Calculated properties

| crystal | space group | functional | remark | result | lab value |
|---|---|---|---|---|---|
| SnIrCl5 | P2_1 | HSE06 | - | calculated least direct gap 3.33 eV | - |
| Nd2GaAlO6 | P21/c | HSE06 | 4f levels left out | calculated least direct gap 6.29 eV; calculated band gap with spin-orbit coupling 6.21 eV | - |
| Sr5O4 | I4/m | HSE06 | - | calculated least direct gap 1.46 eV | - |
| HgCdZn(SH)S2Cl | P21/m | HSE06+D3 | - | calculated least direct gap 2.47 eV; calculated band gap with spin-orbit coupling 2.46 eV; density 4.88 g/cm³; energy above competing phases 43 meV/atom | - |
| BaSrTiO4 | P4/nmm | HSE06 | - | calculated least direct gap 3.62 eV; calculated band gap with spin-orbit coupling 3.51 eV; density 5.57 g/cm³; energy above competing phases 22 meV/atom | - |
| Mo2Se3S4 | C2 | r²SCAN+rVV10 | - | calculated least direct gap 1.54 eV | - |
| graphitic zinc oxide | - | HSEsol | - | calculated least direct gap 2.77 eV; density 6.11 g/cm³; energy above competing phases 60 meV/atom | ZnO (P63mc): band gap 3.2 eV (bulk), density 5.66 g/cm³ (300 K) |
| BaSr2BiBr3 | P4/mmm | HSE06 | - | calculated least direct gap 1.68 eV; calculated band gap with spin-orbit coupling 1.32 eV; density 4.35 g/cm³; energy above competing phases 59 meV/atom | - |
| CsDyTe2 | R-3m | HSE06 | 4f levels left out | calculated least direct gap 2.79 eV; calculated band gap with spin-orbit coupling 1.68 eV | - |
| pyrochlore Lu2Mn2O7 | - | HSE06 | - | calculated least direct gap 2.80 eV; calculated band gap with spin-orbit coupling 2.76 eV | - |
| Si2ON2 | R-3m | HSE06 | - | calculated least direct gap 5.51 eV | - |
| beryllium sulfate (BeSO4) | R-3 | HSE06 | - | calculated least direct gap 8.88 eV | - |